We ran HSE06 hybrid DFT on the (N_O + N_O) complex in InGaZnO₄ (space group P2/m) (ordered alloy) and found that its net spin moment (charge +1) is 1 μB, its net spin moment (charge -1) is 1 μB and its net spin moment (charge -2) is 0 μB.
We ran HSE06 hybrid DFT on the (Hᵢ + V_O) complex in m-ZrO₂ (remark: the atom fills the vacancy) and found that its net spin moment (charge +1) is 0 μB and its net spin moment (charge 0) is 1 μB.
We ran HSE06 hybrid DFT on the (V_Hf + Ti_Hf) complex in HfO₂ (space group Pca2₁) (remark: Ti_Hf–v_Hf(-5) may not be converged; Ti_Hf–v_Hf can rearrange into a lower defect) and found that its net spin moment (charge -5) is 1 μB.
When interstitial H next to interstitial H in θ-Al2O3 (space group C2/m) is calculated with HSE06 hybrid DFT, the net spin moment (charge +2) is 0 μB, the net spin moment (charge 0) is 0 μB and the net spin moment (charge -2) is 0 μB.
We ran HSE06 hybrid DFT on the point defect Sc_Ti in tetragonal SrTiO₃ (space group I4/mcm) (remark: sensitive to the host's soft mode; the perfect host can distort, which the reference lacks) and found that its net spin moment (charge -1) is 0 μB.
We ran HSE06 hybrid DFT on the (Y_Zr + Ga_Hf) complex in ordered Hf₀.₅Zr₀.₅O₂ (space group Pc) (ordered alloy) (remark: Ga_Hf–Y_Zr(-4) can rearrange into a lower defect; some electrons of Ga_Hf–Y_Zr(-4) may be the host's own; the host may rearrange around Ga_Hf–Y_Zr(-4)) and found that its net spin moment (charge -4) is 0 μB.
When the (N_O + F_O) complex in HfSiO₄ (space group I4₁/amd) is calculated with HSE06 hybrid DFT (remark: the host may rearrange around F_O–N_O(-2)), the net spin moment (charge -2) is 0 μB.
When W on In's site next to Zn on In's site in bixbyite In2O3 (space group Ia-3) is calculated with HSE06 hybrid DFT, the net spin moment (charge +2) is 0 μB.
When Zr on Si's site next to interstitial Li in α-quartz SiO2 (space group P3221) is calculated with HSE06 hybrid DFT (remark: the host may rearrange around Zr_Si–Li_i(-1)), the net spin moment (charge -1) is 0 μB.
When Ga on Si's site next to O on C's site in 4H-SiC (space group P63mc) is calculated with HSE06 hybrid DFT, the net spin moment (charge +1) is 0 μB, the net spin moment (charge 0) is 1 μB and the net spin moment (charge -1) is 0 μB.
When the (V_S + Se_S) complex in 2H-MoS₂ (space group P6₃/mmc) is calculated with HSE06 hybrid DFT, the net spin moment (charge 0) is 0 μB.
We ran HSE06 hybrid DFT on the (In_Zn + Al_Zn) complex in zincite (ZnO) and found that its net spin moment (charge +2) is 0 μB.
When O on N's site next to S on N's site in wurtzite AlN (space group P63mc) is calculated with HSE06 hybrid DFT, the net spin moment (charge +2) is 0 μB and the net spin moment (charge 0) is 0 μB.
When the (Zr_Ga + S_O) complex in β-Ga₂O₃ (space group C2/m) is calculated with HSE06 hybrid DFT, the net spin moment (charge +3) is 0 μB and the net spin moment (charge +1) is 0 μB.
We ran HSE06 hybrid DFT on the (Na_Cu + Na_Cu) complex in cuprite (Cu₂O) and found that its net spin moment (charge 0) is 0 μB.
When the point defect Cd_Ga in cubic GaP is calculated with HSE06 hybrid DFT, the net spin moment (charge -1) is 0 μB.
We ran HSE06 hybrid DFT on the (V_Ga + C_N) complex in wurtzite GaN (space group P6₃mc) (remark: C_N–v_Ga(+4) can rearrange into a lower defect; C_N–v_Ga can rearrange into a lower defect) and found that its net spin moment (charge +4) is 0 μB.
When the (V_O + Si_Ge) complex in rutile GeO₂ is calculated with HSE06 hybrid DFT, the net spin moment (charge +2) is 0 μB and the net spin moment (charge 0) is 0 μB.
We ran HSE06 hybrid DFT on Cu on Ga's site next to interstitial H in zinc-blende GaAs (space group F-43m) and found that its net spin moment (charge 0) is 1 μB and its net spin moment (charge -1) is 0 μB.
When the (V_Cd + Ag_Cd) complex in zinc-blende CdTe is calculated with HSE06 hybrid DFT (remark: Ag_Cd–v_Cd(-3) is lower with its parts further apart; Ag_Cd–v_Cd can rearrange into a lower defect), the net spin moment (charge -3) is 0 μB.
When Ga on Si's site next to interstitial Mn in diamond cubic Si (space group Fd-3m) is calculated with HSE06 hybrid DFT, the net spin moment (charge +1) is 5 μB and the net spin moment (charge 0) is 4 μB.